{"formula": "4H-SiC", "sg": "P63mc", "case": "Ta on Si's site, 4H polytype, quasi-cubic (k) Si site, charge +1, no free-carrier scattering, 1e20 defects/cm³, averaged over directions", "xc": "HSE06 (partly with r²SCAN force constants) + T-matrix and Boltzmann transport", "remark": "the same calculation in r2SCAN missed its lab check on dopants that give free carriers; the defect's scattering is probably a little low; from a small supercell, whose images affect the defect strongly", "kL (T = 200 K) [W/(m·K)]": 185, "kL (T = 400 K) [W/(m·K)]": 112, "kL (T = 600 K) [W/(m·K)]": 82.8}